## LiBi (P4/mmm), (110) surface, 7.1 Å film
optB86b-vdW results
remark: doubtful
work function: 4.4 eV

## ordered HfPtSe1.5S2.5, freestanding sheet
PBEsol results
energy of mixing from HfPtSe4 and HfPtS4 as such sheets: -19.70 meV/atom

## tetragonal NiSi3P4 (I-42m, no. 121), neutral antisite Ni on the P sublattice (Ni_P), 32 atoms per supercell
PBEsol results
mean outward shift of the defect site's first shell of neighbours: -0.038 Å
largest shift of a host atom: 0.479 Å

## O3-type NaCrS2, neutral vacancy on the Na sublattice (V_Na), 28-site supercell, all Δμ = 0 relative to the elemental phases
PBEsol results
formation energy: 2.1 eV

## orthorhombic PbCrO4 (Cmmm, no. 65)
LDA results
density of states within about 0.4 eV of the Fermi level: 0.384 states/eV per atom
spin polarisation near the Fermi level: 89.04 %
largest spin moment on one atom: 1.911 μB

## cubic WCo2 (Fd-3m, no. 227)
r2SCAN results
density of states within about 0.4 eV of the Fermi level: 1.054 states/eV per atom
spin polarisation near the Fermi level: -29.21 %
largest spin moment on one atom: 1.893 μB

## Ga4P2AsSb (Amm2), Ge substituting for As, 1 in 4
LDA results
remark: doubtful: it includes the strain energy of another functional's geometry
substitution energy: 0.9 eV

## CdCr2Se4 spinel, neutral vacancy on the Cr sublattice (V_Cr), 28-site supercell, all Δμ = 0 relative to the elemental phases
revTPSS results
remark: doubtful: it includes the strain energy of another functional's geometry
formation energy: 3.3 eV

## VPtS4 (P-3m1), Sb substituting for Pt, 1 in 4
r²SCAN+rVV10 results
density of states within about 0.4 eV of the Fermi level: 0.453 states/eV per atom
spin polarisation near the Fermi level: 80.74 %
net spin moment of the cell: 4.998 μB
largest spin moment on one atom: 1.437 μB

## monoclinic MgHg2 (C2/m, no. 12), (001) face, 13.5 Å thick film
PBEsol results
density of states within about 0.2 eV of the Fermi level: 0.358 states/eV per atom

## monoclinic ordered Ge0.2Si0.8 (Cm, no. 8), Ge-site Ga (Ga_Ge) (site 1 of 2), doped with 16.7% gallium
r2SCAN results
lattice constant a: 12.87 Å
lattice constant b: 3.867 Å
lattice constant c: 9.491 Å
mean distance from the doped site to its 4 nearest neighbours: 2.390 Å
change in volume per atom: 0.104 %

## MoSSe (P-6m2), neutral S interstitial, 24-atom cell, from the pure elements
rev-vdW-DF2 results
formation energy: 2.2 eV

## InGaSe2 (R3m), sheet, 2 layers
MS2 results
remark: doubtful
electron affinity: 4.6 eV

## Pb4Te3S (Pm-3m)
r2SCAN results
bulk modulus: 47 GPa

## tetragonal ordered Sn0.875Si0.125 (I-42m, no. 121)
PET-OMAD-S (machine-learned potential) results
volume: 25 Å³/atom

## NbMoS4 (C2/m), sheet, 1 layer
PBE+D3(BJ) results
density of states within about 0.2 eV of the Fermi level: 0.521 states/eV per atom